DFT results

At the rev-vdW-DF2 level, GeBr4(s) (molecular crystal, space group Pa-3, 8 formula units per primitive cell) shows a mean Ge-Br bond length of 2.309 angstrom and a minimum intermolecular Br–Br distance of 3.82 angstrom.